DFT results

Lu3SiSe2 in Immm, (130) surface | r2SCAN | E_surf 0.75 J m-2
Ca2 Mg1 Te3 in R-3m, (01-15) facet | r²SCAN+rVV10 (remark: may be polar) | E_surf 0.80 J m-2
Cd1 S2 Sb2 Se2 in C2/m, (1 0 1) facet | r²SCAN+D4 | E_surf 0.29 J m-2
Al1 As1 Se1 Zn1 in R3m, (01-18) facet | r²SCAN+rVV10 | E_surf 0.78 J m-2
Hf2 O16 Ta2 Zn1 Zr3 in P1, (2 -1 1) facet | r2SCAN | E_surf 1.40 J m-2
As1 B1 Ca16 N32 Si14 in P2, (0 1 0) facet | r2SCAN (remark: may be polar) | E_surf 1.74 J m-2
As2 Mg1 in I4₁22, (1 0 0) facet | r2SCAN | E_surf 0.69 J m-2
Zr₂AlN MAX phase, (21-30) facet | r2SCAN | E_surf 1.86 J m-2
B8 Re1 Ta1 Y2 in Pmc2₁, (1 1 2) facet | r2SCAN (remark: may be polar) | E_surf 2.50 J m-2
Fe2 Ga1 Mn1 in Fm-3m, (1 0 0) facet | r2SCAN (remark: perhaps lowered by a distortion) | E_surf 1.51 J m-2
Ge1 Hf2 O6 in P4₂/mnm, (1 0 1) facet | r2SCAN | E_surf 1.33 J m-2
monoclinic NaSbS2 in C2/c, (010) surface | r2SCAN | E_surf 0.22 J m-2
Ga1 Li2 Na1 in Fm-3m, (1 1 0) facet | r2SCAN | E_surf 0.54 J m-2
diindium trioxide in C2/m, (1 0 0) facet | r2SCAN | E_surf 0.97 J m-2
Al1 B4 Mg2 O1 in R-3m, (01-18) facet | r2SCAN | E_surf 2.23 J m-2
calcium pyrotantalate in Imma, (1 0 0) facet | r2SCAN | E_surf 1.46 J m-2